{"compound": "Y4SnSbS2", "space_group": "P2/m", "method": "r2SCAN meta-GGA", "cell volume per atom [Å^3/atom]": 26}
{"compound": "CaS2C2O6H6", "space_group": "R-3", "system": "constrained to the CaS2C2O6F6 lattice", "method": "rev-vdW-DF2", "average electron effective mass [m₀]": 0.92}
{"compound": "In2Al4N3Sb3", "space_group": "Cm", "method": "r2SCAN meta-GGA", "cell volume per atom [Å^3/atom]": 21}
{"compound": "HgMg6Te7", "space_group": "I-4m2", "method": "MACE-MPA-0 (machine-learned potential)", "second-order elastic constant C44 [GPa]": 16.80, "Poisson's ratio (Hill)": 0.340, "vL (polycrystal) [km/s]": 3.457, "S-wave velocity of the polycrystalline material [km/s]": 1.704, "Debye temperature derived from elastic moduli [K]": 174.4}
{"compound": "Ni6FeCo5", "space_group": "Immm", "method": "MACE-MPA-0 (machine-learned potential)", "remark": "without LO-TO splitting", "top zone-centre optical mode [cm-1]": 246}
{"compound": "TiCo6Al6", "space_group": "Immm", "system": "(001) plane strained biaxially by -1%", "method": "DFT (PBEsol)", "cell volume per atom [Å^3/atom]": 12}
{"compound": "Hg2ZnSeTe2", "space_group": "P3m1", "system": "at p = 4 GPa", "method": "vdW-DF", "cell volume per atom [Å^3/atom]": 32}
{"compound": "HfFe6Ir", "space_group": "P4/mmm", "method": "OFR2", "theoretical bandgap energy [eV]": 0.0}
{"compound": "CuMn2Se4", "space_group": "Fd-3m", "system": "noncoplanar tetrahedral spin state", "method": "DFT (PBEsol)", "average nearest-neighbor distance [Å]": 2.366}
{"compound": "ilmenite ZnSnO3", "system": "at p = 10 GPa", "method": "r2SCAN meta-GGA", "cell volume per atom [Å^3/atom]": 11}
{"compound": "Mn3Zn11", "space_group": "Immm", "system": "(001) plane strained biaxially by -2%", "method": "DFT (PBEsol)", "lattice constant a [Å]": 2.603, "unit-cell parameter b [Å]": 11.41, "cell parameter along the c axis [Å]": 12.78, "ρ_calc [g/cm³]": 7.739, "average nearest-neighbor distance [Å]": 2.500, "minimum first-shell distance around Zn [Å]": 2.439}
{"compound": "NbAu", "space_group": "P4/mmm", "system": "+2% biaxial strain in the (001) plane", "method": "r2SCAN meta-GGA", "lattice strain perpendicular to the (001) planes [%]": -2.131}